With PBEsol, we obtain for Ca2SiSe5 (Cm) a lowest optical phonon frequency at Γ (imaginary shown as negative) of 54.48 1/cm.